Simulation summary

We ran RPBE on r²SCAN geometries on Si substituting for Ru in amorphous Ru50Ti50 (mean over sites) (remark: the same calculation in r2SCAN missed its lab check; a learned potential made the glass; sites were chosen for an easy hop of the host's atom) and found that its ΔQ relative to Ru self-diffusion (ΔE_m − E_b, vacancy mechanism, E_b > 0 for attraction) is -0.03 eV.